Calculated properties

Crystal, Space group, Theory, Enthalpy of formation [eV/atom]
MnAgK₂Cl₅, #36, r²SCAN+U+rVV10, -1.7
FeZr₃Hf₃Te₂, #189, DFT (r2SCAN), -0.5